According to r2SCAN ΔSCF on r2SCAN+rVV10 geometries, an O atom (in a molecule with no bond to the surface; bonded to C and Si; one of 2 alike) of intact adsorbed (3-aminopropyl)triethoxysilane on OH-terminated α-cristobalite SiO2(101) bearing 4.9 single Si–OH groups per square nanometer (coverage 0.61 per nm²) (remark: its lab check passed, but had no case like this) has a core-level O 1s binding energy (from the vacuum level of the adsorbate-free surface, calibrated to one measured line) of 537.47 eV, a core-level O 1s binding-energy shift (relative to the substrate's own line) of -0.50 eV, an initial-state part of the O 1s shift (relative to the substrate's own line) of -0.42 eV and a final-state (screening) part of the O 1s shift (relative to the substrate's own line) of -0.08 eV.